1. tetragonal Zn2CdMg2Te5 (I-4m2): HSE06 minimum optical phonon frequency ω_min at the Γ point (imaginary modes negative) 35.24 cm⁻¹
2. rhombohedral GeH (R-3m): r²SCAN+D3(BJ) calculated direct band gap 1.248 eV